Simulation summary

Within r²SCAN, cubic BN (F-43m) doped with Si on 3.12% of the N sites (2.7×10²¹ cm⁻³) (periodic array of neutral dopants, at the undoped r2SCAN lattice, site symmetry 3m, no spin-orbit coupling) (remark: not checked against measurements; another form is close in energy, and other methods may prefer it) is found to have a theoretical mean energy of the lowest majority-channel dopant-induced gap band relative to the valence-band maximum of 1.42 eV, a theoretical onset of the lowest majority-spin impurity band in the gap relative to E_VBM of 1.15 eV, a theoretical EIB,top − E_VBM for the lowest majority-spin in-gap impurity band of 1.79 eV, an occupied fraction of the lowest majority-spin defect band in the energy gap of 100 %, a Si weight of the lowest majority-spin impurity band in the band gap of 24 % and a Si-neighbor weight of the lowest impurity band in the majority-spin gap of 31 %.